{"formula": "TaCl₅ + GeH₄ → TaHCl₄ + GeH₃Cl ligand-exchange transition state in the gas phase", "case": "singlet-state reaction", "xc": "ωB97X-D3(BJ)", "length of the forming Ge–Cl bond [Å]": 2.46, "MBO of the forming Ge–Cl bond": 0.50}